{"formula": "MgB9N", "sg": "No. 166", "case": "S substitutional on N", "xc": "DD-RSH-CAM", "(+/0) charge transition level above the VBM [eV]": 2.56, "(+/0) charge transition level below the CBM [eV]": 0.03}
{"formula": "barium calcium aluminum arsenide Ba2CaAl2As4", "sg": "No. 12", "case": "Ca monovacancy", "xc": "r²SCAN+rVV10 with HSE06 band edges", "remark": "further charges may be stable", "(2+/0) charge transition level above the VBM [eV]": 0.15, "(2+/0) charge transition level below the CBM [eV]": 0.68, "(0/2-) charge transition level above the VBM [eV]": 0.50, "(0/2-) charge transition level below the CBM [eV]": 0.34}
{"formula": "magnesium oxide MgO", "case": "C substitutional on Mg", "xc": "DD-RSH-CAM", "remark": "further charges may be stable", "(2-/3-) charge transition level above the VBM [eV]": 8.00, "(2-/3-) charge transition level below the CBM [eV]": 0.57, "(3-/4-) charge transition level above the VBM [eV]": 8.51, "(3-/4-) charge transition level below the CBM [eV]": 0.06}
{"formula": "ordered BeGeAs0.5P1.5", "sg": "No. 5", "case": "O substitutional on P, on the 2b lattice site at 0, 0.78, 0.5", "xc": "HSE06", "(+/0) charge transition level above the VBM [eV]": 0.26, "(+/0) charge transition level below the CBM [eV]": 1.23, "(0/-) charge transition level above the VBM [eV]": 0.88, "(0/-) charge transition level below the CBM [eV]": 0.61}
{"formula": "wurtzite AlAs", "case": "antisite Al on the As sublattice", "xc": "HSE06", "remark": "further charges may be stable", "(-/2-) charge transition level above the VBM [eV]": 1.58, "(-/2-) charge transition level below the CBM [eV]": 0.81}
{"formula": "rutile SnO2", "sg": "No. 136", "case": "pair made of an In substitutional on Sn and a N substitutional on O", "xc": "r2SCAN", "remark": "In_Sn–N_O(+4) may not be converged", "(4+/3+) charge transition level above the VBM [eV]": 0.26}
{"formula": "zircon-type HfSiO4", "case": "pair made of antisite Si on the Hf sublattice and antisite Si on the Hf sublattice", "xc": "HSE06", "(0/2-) charge transition level above the VBM [eV]": 4.04, "(0/2-) charge transition level below the CBM [eV]": 3.20}
{"formula": "6H-SiC", "sg": "No. 186", "case": "Al substitutional on Si, Wyckoff position 2a (0, 0, 0)", "xc": "DD-RSH-CAM", "remark": "further charges may be stable", "(0/-) charge transition level above the VBM [eV]": 0.69, "(0/-) charge transition level below the CBM [eV]": 2.46, "experiment": "SiC (6H, P63mc): defect level above the valence band 0.19 eV (for Al, acceptor, DLTS), defect level above the valence band 0.249 eV (for Al, acceptor)"}
{"formula": "lithium tungsten oxide Li4WO5", "sg": "No. 2", "case": "H interstitial", "xc": "HSE06", "remark": "further charges may be stable", "(+/0) charge transition level above the VBM [eV]": 4.18, "(+/0) charge transition level below the CBM [eV]": 0.88}
{"formula": "AgZr2(PO4)3", "sg": "No. 167", "case": "O monovacancy, frac. coords [0.02, 0.2, 0.2], Wyckoff symbol 36f", "xc": "HSE06", "remark": "further charges may be stable", "(2+/0) charge transition level above the VBM [eV]": 2.49, "(2+/0) charge transition level below the CBM [eV]": 3.32, "(0/-) charge transition level above the VBM [eV]": 4.72, "(0/-) charge transition level below the CBM [eV]": 1.10}
{"formula": "shcherbinaite (V2O5)", "case": "Nb substitutional on vanadium", "xc": "r²SCAN+rVV10 with HSE06 band edges", "remark": "further charges may be stable", "(3+/0) charge transition level above the VBM [eV]": 0.83, "(3+/0) charge transition level below the CBM [eV]": 2.43}
{"formula": "cesium lithium mercury sulfide CsLiHgS2", "sg": "No. 67", "case": "S self-interstitial", "xc": "HSE06", "remark": "further charges may be stable", "(2+/0) charge transition level above the VBM [eV]": 0.54, "(2+/0) charge transition level below the CBM [eV]": 2.95, "(0/2-) charge transition level above the VBM [eV]": 2.80, "(0/2-) charge transition level below the CBM [eV]": 0.69}